DFT results

DD-PBE0 + transition-state theory with r2SCAN prefactors predicts that an O vacancy in amorphous InGaZnO4 (cooled at 270 K/ps) (168-atom sample no. 1) (remark: a learned potential made the glass; not checked against measurements; corrected for the glass's own relaxation) has a log10 of the diffusivity's Arrhenius prefactor in cm²/s (charge +2, 100 to 400 °C) of 0.0.

DD-PBE0 + transition-state theory with r2SCAN prefactors gives an O vacancy in amorphous In-Ga oxide (In:Ga = 3:1) (180-atom sample no. 5) (remark: a learned potential made the glass; not checked against measurements; corrected for the glass's own relaxation) a log10 of the diffusivity's Arrhenius prefactor in cm²/s (charge +2, 100 to 400 °C) of -1.5.